Computed values

With rigid-ion Morse (force field), we obtain for perovskite BaSnO3 (under biaxial strain of +2% in the (111) plane) an elastic strain energy of 10.62 meV atom⁻¹ and an average in-plane stress (σxx + σyy)/2 (tensile > 0) of 5.881 GPa.
With PBE+D3(BJ), we obtain for ordered GaTe0.25Se0.5S0.25 (space group P3m1) (under biaxial strain of -1.5% in the (0001) plane) an out-of-plane strain normal to (0001) of 1.017 %.
With rigid-ion Morse (force field), we obtain for ZrGe2SiO8 (space group Cmm2) an average volume per atom of 10 A^3/atom.
Calculations on SnZrGe2Si2N8 (space group Pm) (-1.5% biaxial strain in the (010) plane) with PBE yield a unit-cell edge length a of 8.144 Å, a lattice constant b of 3.168 Å, a unit-cell edge length c of 8.181 Å, a ρ_calc of 4.738 g/cm3, an average nearest-neighbor distance of 1.820 Å and a min. Sn–1NN distance of 1.992 Å.
With PBE, we obtain for KInF4 (space group I4/mcm) a ρ_calc of 4.217 g/cm3, a unit-cell edge length a of 5.372 Å and a unit-cell edge length c of 12.55 Å.
With LDA, we obtain for a freestanding sheet of ordered MoS1.5Se0.5 (remark: doubtful) an electron affinity χ of 4.0 eV.
With PBE, we obtain for a freestanding sheet of AlN (under an in-plane biaxial strain of -1.6%) an IP of 5.3 eV.
Calculations on CoZnO2 (space group Cm) (under biaxial strain of -1% in the (001) plane) with BLYP yield a magnetization M of 0.8 μB/atom.